{"compound": "Au5Ag4IrFe2 (102)", "space_group": "#123", "method": "DFT-r2SCAN", "surface energy [J/m2]": 1.38}
{"compound": "sillenite-type AlBi12O20 (110)", "method": "DFT-r2SCAN", "surface energy [J/m2]": 0.50}
{"compound": "In7Cu3 (111)", "space_group": "#229", "method": "DFT-r2SCAN", "surface energy [J/m2]": 0.58}
{"compound": "vaterite calcium carbonate (Cc model)", "system": "(100) slab", "method": "DFT-r2SCAN", "surface energy [J/m2]": 0.79, "experiment": "CaCO3 (R-3c): surface energy 0.23 J/m² (single crystal, solid-vapour)"}
{"compound": "In5TlP6 (11-20)", "space_group": "#157", "method": "r2SCAN+rVV10", "surface energy [J/m2]": 0.71}
{"compound": "Bi2GaO6", "space_group": "P42/mnm", "system": "(211) surface", "method": "DFT-r2SCAN", "surface energy [J/m2]": 0.69}
{"compound": "Pt3Na2Sb (10-13)", "space_group": "#194", "method": "DFT-r2SCAN", "surface energy [J/m2]": 0.82}
{"compound": "CaCrTiP3O12 (11-26)", "space_group": "#161", "method": "r2SCAN+U", "remark": "perhaps lowered by a distortion", "surface energy [J/m2]": 1.00}
{"compound": "Be2NaK3F8 (0001)", "space_group": "#164", "system": "another cut of the same face", "method": "DFT-r2SCAN", "remark": "may be polar", "surface energy [J/m2]": 1.17}
{"compound": "ordered In1.5Ga0.5O3 (111)", "space_group": "#206", "method": "DFT-r2SCAN", "surface energy [J/m2]": 0.96}
{"compound": "ThCrAsO6 (10-13)", "space_group": "#163", "method": "r2SCAN+U", "surface energy [J/m2]": 1.45}
{"compound": "D03 Mg3La (311)", "method": "DFT-r2SCAN", "surface energy [J/m2]": 0.95}
{"compound": "AuAsTe", "space_group": "C2/c", "system": "(110) surface", "method": "r2SCAN+rVV10", "surface energy [J/m2]": 0.42}
{"compound": "Ga2GeS", "space_group": "I-42d", "system": "(103) surface", "method": "DFT-r2SCAN", "surface energy [J/m2]": 0.77}
{"compound": "Hf4Rb4Ge3O16 (11-20)", "space_group": "#160", "method": "DFT-r2SCAN", "surface energy [J/m2]": 0.99}
{"compound": "orthorhombic perovskite GaHoO3 (120)", "method": "DFT-r2SCAN", "surface energy [J/m2]": 1.60}
{"compound": "Zr5Sc4 (10-11)", "space_group": "#166", "method": "DFT-r2SCAN", "surface energy [J/m2]": 1.51}
{"compound": "LaSiN2H (010)", "space_group": "#29", "method": "DFT-PBEsol", "surface energy [J/m2]": 1.32}
{"compound": "PbIn2CdP4 (121)", "space_group": "#82", "method": "r2SCAN+rVV10", "surface energy [J/m2]": 0.75}
{"compound": "chlorotrifluorosilane (21-31)", "space_group": "#160", "method": "r2SCAN+rVV10", "surface energy [J/m2]": 0.09}
{"compound": "Fe2CsTe2 (112)", "space_group": "#65", "method": "DFT-r2SCAN", "remark": "perhaps lowered by a distortion", "surface energy [J/m2]": 0.40}
{"compound": "Ga3OCl5", "space_group": "P-1", "system": "(11-1) surface", "method": "r2SCAN+rVV10", "surface energy [J/m2]": 0.13}
{"compound": "MgAc2O4 (100)", "space_group": "#139", "method": "DFT-r2SCAN", "surface energy [J/m2]": 1.13}
{"compound": "C5H8ON2F4 (110)", "space_group": "#15", "method": "r2SCAN+rVV10", "surface energy [J/m2]": 0.15}